First-principles data

At the LAK on r2SCAN geometries level, an O atom (bonded to 2 In and 1 Ga at 1.83 to 2.18 Å) in InGaZnO4 in the amorphous state (defect-free, melt-quenched sample 6) (remark: such values missed their lab check; a learned potential made the glass) shows a ¹⁷O NMR quadrupolar coupling parameter C_Q of 5.02 MHz.